{"compound": "La3NiBi", "space_group": "Pnma", "method": "r²SCAN", "mean atomic volume [Å^3/atom]": 31}
{"compound": "NbNi2Cu2", "space_group": "Cmcm", "system": "(010) surface", "method": "RPBE", "remark": "on (010), C next to Cu, O to Cu and Nb", "RPBE dissociative adsorption energy of CO₂ (adjacent fragments) [eV]": 0.30}
{"compound": "Rb1 Te3 Y2", "space_group": "P6₃/mmc", "method": "r2SCAN+rVV10", "formation energy from the elements [eV/atom]": -1.6}
{"compound": "Be1 N2 Si1", "space_group": "Pbam", "method": "HSE06", "calculated smallest valence-to-conduction band separation at the same k-point [eV]": 6.77}